First-principles data

Calculations on Be on the Ga site adjacent to a Ga vacancy defect in GaN (gallium(III) nitride) (net spin 2 μB at charge +2 and 1 μB at charge +1) with HSE06 + one-dimensional multiphonon theory (remark: the same atoms are lower as another defect; such values missed their lab check badly, and real capture can be far faster) yield a direct non-radiative multiphonon capture cross-section for holes at 300 K, defect initially in charge state +1 of 1.1e-17 cm², a direct non-radiative multiphonon capture cross-section for holes at 150 K, defect initially in charge state +1 of 2.7e-18 cm², a direct non-radiative multiphonon capture cross-section for holes at 450 K, defect initially in charge state +1 of 1.9e-17 cm², a hole trapping coefficient at 300 K via direct multiphonon emission, trap charge state +1 prior to capture of 1.1e-10 cm³/s and an E_a of the hole-capture cross-section σ_p(T) around 300 K (initial charge state q = +1) of 0.04 eV.
With DD-r2SCAN + one-dimensional multiphonon theory with HSE06 coupling, we obtain for S on Si's site next to Se on Si's site in diamond cubic Si (Fd-3m) (net spin 1 μB at charge +1 and 0 μB at charge 0) (remark: depends on the cell's size; from an extrapolated curve; other routes probably dominate; such values missed their lab check badly, and real capture can be far faster) a direct multiphonon electron capture cross-section at 300 K, charge state +1 of 2.1e-17 cm².
Calculations on an O vacancy defect in rutile stannic oxide (net spin 1 μB at charge +1 and 0 μB at charge 0) with r2SCAN + one-dimensional multiphonon theory with HSE06 coupling (remark: other routes probably dominate; such values missed their lab check badly, and real capture can be far faster) yield a direct non-radiative multiphonon capture cross-section for holes at 300 K, defect initially in charge state 0 of 2.8e-22 cm².
Calculations on Ge on the Si site adjacent to the H interstitial in alpha-quartz silicon dioxide (P3_221, trigonal) (net spin 0 μB at charge +1 and 1 μB at charge 0) with r2SCAN + one-dimensional multiphonon theory with HSE06 coupling (remark: it has rearranged away from the named sites; one charge is never the lowest (negative U); one vibration describes it poorly; the carrier changes its orbital on the way; depends on where the coupling is taken; such values missed their lab check badly, and real capture can be far faster) yield a direct non-radiative multiphonon capture cross-section for holes at 300 K, defect initially in charge state 0 of 3e-17 cm².
With HISS + one-dimensional multiphonon theory with HSE06 coupling, we obtain for vanadium (V, which isn't a vacancy) on La's site in hexagonal La2O3 (P-3m1) (net spin 1 μB at charge +3 and 0 μB at charge +2) (remark: the host also self-traps holes; such values missed their lab check badly, and real capture can be far faster) a direct non-radiative multiphonon capture cross-section for holes at 300 K, defect initially in charge state +2 of 2.1e-18 cm².
Calculations on P on the Si site adjacent to the O interstitial in β-trisilicon tetranitride (net spin 0 μB at charge +1 and 1 μB at charge 0, in a metastable form at charge +1) with HISS + one-dimensional multiphonon theory with HSE06 coupling (remark: it has rearranged away from the named sites; a lower electronic state was found; the pair isn't bound at some charges; the carrier changes its orbital on the way; one vibration describes it poorly; such values missed their lab check badly, and real capture can be far faster) yield a direct non-radiative multiphonon capture cross-section for holes at 300 K, defect initially in charge state 0 of 6.2e-24 cm².
Calculations on the N interstitial in monoclinic zirconium oxide (P2_1/c, monoclinic) (net spin 1 μB at charge 0 and 0 μB at charge -1, in a metastable form at charge 0) with HSE06 + one-dimensional multiphonon theory (remark: one charge is never the lowest (negative U); the host also self-traps holes; other routes probably dominate; depends on where the coupling is taken; such values missed their lab check badly, and real capture can be far faster) yield a direct non-radiative multiphonon capture cross-section for holes at 300 K, defect initially in charge state -1 of 2.7e-16 cm², a direct non-radiative multiphonon capture cross-section for holes at 150 K, defect initially in charge state -1 of 2.2e-16 cm², a direct non-radiative multiphonon capture cross-section for holes at 450 K, defect initially in charge state -1 of 4.3e-16 cm², a hole trapping coefficient at 300 K via direct multiphonon emission, trap charge state -1 prior to capture of 1.7e-09 cm³/s and an E_a of the hole-capture cross-section σ_p(T) around 300 K (initial charge state q = -1) of 0.02 eV.
With HSE06 + one-dimensional multiphonon theory, we obtain for Pt on the Al site in sapphire (aluminium oxide) (net spin 2 μB at charge -1 and 1 μB at charge -2) (remark: one charge is never the lowest (negative U); from an extrapolated curve; other routes probably dominate; such values missed their lab check badly, and real capture can be far faster) a direct multiphonon electron capture cross-section at 300 K, charge state -1 of 7.2e-18 cm², a direct multiphonon electron capture cross-section at 150 K, charge state -1 of 1.9e-18 cm², a direct multiphonon electron capture cross-section at 450 K, charge state -1 of 1.3e-17 cm², an electron trapping coefficient at 300 K via direct multiphonon emission, trap charge state -1 prior to capture of 1.4e-10 cm³/s and an E_a of the electron capture cross section around 300 K, defect initially in charge state -1 of 0.04 eV.
Calculations on a Hf vacancy defect in ordered Hf0.5Zr0.5O2 (Pc, monoclinic) (net spin 1 μB at charge -3 and 0 μB at charge -4) with HISS + one-dimensional multiphonon theory with HSE06 coupling (remark: one charge is never the lowest (negative U); the host also self-traps holes; from an extrapolated curve; near or past the s-wave limit, so it only shows fast capture; such values missed their lab check badly, and real capture can be far faster) yield a direct non-radiative multiphonon capture cross-section for holes at 300 K, defect initially in charge state -4 of 1.5e-14 cm².
With HSE06 + one-dimensional multiphonon theory, we obtain for Si on C's site next to interstitial O in 4H-SiC (P63mc) (on the quasi-cubic site of C, net spin 1 μB at charge +1 and 0 μB at charge 0) (remark: one charge is never the lowest (negative U); other routes probably dominate; such values missed their lab check badly, and real capture can be far faster) a direct multiphonon electron capture cross-section at 300 K, charge state +1 of 1e-18 cm², a direct multiphonon electron capture cross-section at 150 K, charge state +1 of 3.8e-19 cm², a direct multiphonon electron capture cross-section at 450 K, charge state +1 of 3.2e-18 cm², an electron trapping coefficient at 300 K via direct multiphonon emission, trap charge state +1 prior to capture of 2e-11 cm³/s and an E_a of the electron capture cross section around 300 K, defect initially in charge state +1 of 0.06 eV.